Formula; Space group; Case; Functional; Remark; Result
HNMe2 adsorbed on Si(100)-(2×1), with one OH and one H on each dimer, and every OH on the same side of the row; -; coverage 0.85 per nm², intact; ωB97M-V//r²SCAN+rVV10; not checked against measurements; adsorption energy, negative when adsorption is favourable -0.76 eV
InP; -; P vacancy, charge +2, spin 1/2, about C3v symmetry, nucleus: P with 4 In at 2.51 to 2.59 Å, 2.51 Å from the atom with the most spin, mean of 3 alike; hybrid DFT (HSE06); this charge is never the stable one; "Voronoi spin population of the atom 0.019 electrons; PAW-sphere p spin population of the atom 0.009 electrons; d-orbital spin population in the atom's PAW sphere 0.001 electrons"
4H-SiC (P63mc) at a substitutional Ga doping level of 7.6×10²⁰/cm³ (1.56% of Si lattice sites); -; periodic array of neutral dopants, site beside 4 C (hexagonal), at the undoped r2SCAN lattice, site symmetry 3m, no spin-orbit coupling; LAK on r²SCAN geometries; "not checked against measurements; another form is close in energy, and other methods may prefer it"; "doping-induced shift of the lowest sublevel of the split valence band edge -0.306 eV; spectral weight of the lowest VBM-derived level 15 %; ΔE on doping of the 2nd-lowest split VBM level 0.106 eV; spectral weight (SW) of the second lowest of the levels split from the top of the valence band 83 %"
amorphous InGaZnO4 of low density (5.53 g/cm³); -; "In atom (with a share of the trapped electrons; neighbours O at 2.17, 2.22, 2.23 and 2.27 Å; nearest metal Ga at 2.73 Å; 1.53 Å from the defect) at an O vacancy (charge 0; the missing O was bonded to 2 In and 1 Ga; nearest metals In at 1.5 Å, Ga at 1.7 Å, In at 2.5 Å, Zn at 3.2 Å and In at 3.5 Å)"; LAK ΔSCF on r²SCAN geometries; "not checked against measurements; a learned potential made the glass"; In 3d core-level binding energy shift relative to the In average in the defect-free film -0.21 eV
antipolar orthorhombic (Pbca) Hf0.5Zr0.5O2 with Si on 6.25% of the cation sites; -; clamped to the polar phase's (111) plane at 0% biaxial strain, in its own lowest orientation, one quasi-random Hf15Zr15Si2O64 cell; r²SCAN+rVV10; not checked against measurements; energy relative to the polar orthorhombic Pca2_1 film 19.8 meV per formula unit
the gas-phase dissociative electron attachment e⁻ + GeHMe2 → GeMe2⁻ + H; -; -; ωB97M-V//ωB97X-D3(BJ); not checked against measurements; thermodynamic threshold energy at 0 K 1.76 eV
gas-phase reaction Zr(CH3)2Cp2 → Zr(CH2)Cp2 + CH4; -; -; ωB97M-V//PBE0-D3(BJ); not checked against measurements; reaction enthalpy at 298 K 153.9 kJ mol⁻¹
bare Co(0001); -; "surface Co atom (bonded to 9 Co, and to C and Pt of the adsorbate; 0.2 Å above the adsorbate-free surface's top heavy atom; one of 2 alike) beside reacted Pt(MeCp)Me3 (split into C7H10Pt (on Co) and 2 × CH3 (on Co)), coverage 1.19 per nm²"; RPBE ΔSCF on r²SCAN+rVV10 geometries; "its lab check passed, but had no case like this; its calibration, in a metal, may not carry over; other products may be lower; about the mean of a spin-split line"; Co 2p3/2 core-electron binding energy (CEBE) from EF on a scale anchored to one measured line 778.14 eV
wurtzite-structure AlN containing 16.7 at.% calcium and 16.7 at.% silicon relative to total cations; -; stress-free, one quasi-random Al32Ca8Si8N48 cell, uniform polarization reversal through the layered hexagonal structure; HSE06 on r²SCAN+rVV10 geometries; not checked against measurements; polarization switching barrier 318.8 meV per formula unit
second transition state in the aqueous cleavage of the Si-O bond of Si(OSiH3)2F-OSiH3 (a cluster model of SiO2) by HF with HCl; -; "3 further explicit waters, etchant at 1 mol/L, its parts already together, associative path; at this point: H transfer"; ωB97M-V/SMD//B3LYP-D4; -; "Si-O Wiberg bond order (bond to the leaving group) 0.46; net atomic charge of the silicon centre from intrinsic atomic orbitals 1.96 e; partial charge on the leaving oxygen from intrinsic atomic orbital analysis -0.91 e"
substrate-free ZrO2 film 6 cation layers thick, cut parallel to the (110) plane of the tetragonal P42/nmc crystal; -; indexed on a 3.6 × 3.6 × 5.2 Å cell, 2×1 cell, bare, held to its symmetry; r²SCAN on r²SCAN+rVV10 geometries; not checked against measurements; bulk energy of the parent phase with respect to monoclinic P21/c bulk 79.8 meV per cation
reaction Mo(C6H6)2* → Mo(cyclo[CCHCHCHCHCH])(C6H6)* + H* on Si-terminated hexagonal MoSi2(10-11); -; -; harmonic transition-state theory on r²SCAN+rVV10//rev-vdW-DF2; the same calculation in rev-vdW-DF2 missed its lab check on barriers; "log10 of the forward rate coefficient in s⁻¹ at 200 °C 0.6; log10 of the forward rate coefficient in s⁻¹ at 300 °C 2.6; log10 of the forward rate coefficient in s⁻¹ at 400 °C 4.0; log10 of the reverse rate constant in s⁻¹ at 300 °C, per site at unit coverages -14.6; log10 of the reaction probability per gas-surface collision at 300 °C -2.3"
a-InGaZnO (In:Ga:Zn = 2:1:2); -; In atom (bonded to 6 O at 2.13 to 2.26 Å), defect-free, quenched sample 3; HSE06 on r²SCAN geometries; "such values missed their lab check, which had only other elements; a learned potential made the glass"; indium-115 quadrupolar coupling C_Q -198 MHz
α-quartz SiO2(10-10) with 7.6 vicinal silanols per nm²; -; etch step (*O)3Si(OH) + HCl(g) → (*O)3SiCl + H2O(g) (HCl replacing OH), 1.31 nm² cell; transition-state theory on HSE06-D3(BJ)//r²SCAN+rVV10 with a CCSD(T) cluster correction; r2SCAN+rVV10 missed its lab check on barriers; "log10 of the forward rate per vacant site (s⁻¹) from the gas at a reactant partial pressure of 1 Torr and 25 °C -20.0; log10 of the forward rate per vacant site (s⁻¹) from the gas at a reactant partial pressure of 1 Torr and 250 °C -10.6; log10 of the forward rate per vacant site (s⁻¹) from the gas at a reactant partial pressure of 1 Torr and 600 °C -5.5; log₁₀ of the surface reaction rate constant k (s⁻¹) from the adsorbed state at 25 °C -16.2; log₁₀ of the surface reaction rate constant k (s⁻¹) from the adsorbed state at 250 °C -4.1; log₁₀ of the surface reaction rate constant k (s⁻¹) from the adsorbed state at 600 °C 2.3"
CH3CHC adsorbed on Si-terminated ZrSi2(021) (axes c < a < b); -; -; RPBE//rev-vdW-DF2; the same calculation in rev-vdW-DF2 missed its lab check; ΔEf [CH4(g)/H2(g) reference] 3.60 eV
a-Al2O3 surface at a coverage of 7.2 F nm⁻²; -; etch step *AlF2 + HF(g) → *AlF2-F + H (on 1 O) (HF splitting its H-F bond), at a site with one Al that starts bonded to F at 1.65, F at 1.72, O at 1.79 and O at 1.82 Å, 1.11 nm² cell; r²SCAN+rVV10; "one patch of a glass that a learned potential made; one site of one small amorphous model; the surface is metastable, as it has a lower form"; "pre-reaction highest occupied energy level of the slab with respect to vacuum -8.39 eV; LUMO level of the slab before the etch step (E_vac = 0) -3.91 eV; transition-state shift in the cell's outward dipole moment, referenced to the surface before the step 0.04 e Å"
m-HfO2; -; Si replacing Hf complexed with C replacing O, charge +3, spin 1/2, on the O site with 3 Hf at a mean 2.08 Å, about C1 symmetry, nucleus: Hf with 7 O at 2.02 to 2.32 Å, 3.35 Å from the atom with the most spin; hybrid DFT (HSE06); -; "Voronoi spin population of the atom 0.008 electrons; d-orbital spin population in the atom's PAW sphere 0.006 electrons"
gaseous PbH; -; -; ωB97M-V//PBE0-D3(BJ); spin-orbit coupling is treated only roughly; spin multiplicity of the ground state 2
gaseous RuCl4; -; 10 Pa in 100 Pa of N2; unimolecular rate theory on r²SCAN-D4//PBE0-D3(BJ); "the same calculation in ωB97M-V missed its lab check on main-group rates; the fastest channel needs a change of spin, so may be far slower; a ground state's spin is unsure"; "log10(k_max / s⁻¹) for total one-step unimolecular decomposition at 100 °C, with k_max an upper bound -20.6; log10(k_max / s⁻¹) for total one-step unimolecular decomposition at 200 °C, with k_max an upper bound -12.3; log10(k_max / s⁻¹) for total one-step unimolecular decomposition at 300 °C, with k_max an upper bound -7.9; log10(k_max / s⁻¹) for total one-step unimolecular decomposition at 400 °C, with k_max an upper bound -4.9; temperature at which the upper bound on the total single-step unimolecular decomposition rate constant reaches 0.01 s⁻¹ 540 °C"
β-Si3N4; P63/m; Si on N's site next to a vacancy of N, on the N site with 3 Si neighbours at a mean 1.74 Å and the N site with 3 Si neighbours at a mean 1.74 Å, net spin 0 μB at charge -2 and 1 μB at charge -3; DD-r²SCAN; -; "offset ΔQ of the potential energy curve minima for charge states -2 and -3 1.57 amu^½ Å; largest atomic displacement between the -2 and -3 charge states 0.14 Å"
a-In-Zn-O (cation ratio In:Zn = 1:3); -; "Zn atom (with a share of the trapped electrons; neighbours O at 2.01, 2.01 and 2.12 Å; nearest metal Zn at 2.44 Å; 4.29 Å from the defect) at interstitial H (charge -1; as a hydroxyl; nearest metals Zn at 2.2 Å, Zn at 2.4 Å, Zn at 2.4 Å, In at 2.6 Å and Zn at 2.7 Å)"; DFT (r2SCAN); "such values missed their lab check; a learned potential made the glass; it may ionize in a larger cell; metals trap two of the electrons, and in HSE06 such forms are almost never as stable as charge +1; includes a lasting rearrangement of the glass"; "zinc-67 quadrupolar coupling C_Q -18.5 MHz; quadrupolar asymmetry 0.23"
H-precovered 4H-SiC(0001) surface with bilayer steps, bare only where the reaction needs open sites; -; reaction H(g) + CH3* → CH2* + H2(g) (abstraction by a radical) at a surface C atom at a step's edge, a neighbouring C bears H, 2.62 nm² cell; ωB97M-V//r²SCAN+rVV10 with a CCSD(T) cluster correction; r2SCAN+rVV10 missed its lab check on barriers; "surface reaction barrier from the adsorbed reactant, E_act 0.42 eV; ΔETS with reactants at infinite separation as reference 0.45 eV; reverse barrier height with respect to the products in their adsorbed state 0.87 eV; energetic span δE, max(Ej − Ei) with state j after state i, desorption included 0.45 eV"
a regular Si-Si bond with added 2 H near the interface of nitrided SiO2 on Si(001); -; 1.2 Å into the Si from interface 1; TASK; "one site in one model; shallow levels aren't counted"; single stable charge state over the full range of EF in the Si gap 0.00 e
unsupported (001) nanosheet comprising 6 cationic layers of orthorhombic Pca21-Hf0.5Zr0.5O2; -; polar axis c, Hf and Zr in alternate planes, with 2 × (O replaced by 2 F) on each face per 26 Å² cell, faces named by its polarization as cut; r²SCAN+rVV10; "not checked against measurements; the film left that phase as it relaxed, and what it became depends on the search"; "average bond length d_avg of F coordinated to 2 metal atoms at the surface with negative polarization charge 2.11 Å; mean QTAIM charge of F coordinated by 2 cations at the negative-polarization surface -0.74 e; average bond length d_avg of O coordinated to 3 metal atoms at the surface with negative polarization charge 2.07 Å; mean QTAIM charge of O coordinated by 3 cations at the negative-polarization surface -1.29 e"